First-principles data

triclinic ZnSnC8O8N12H20Cl4 (No. 1), treated as non-magnetic by HSE06+D3 -> volume per atom 10.7 A^3/atom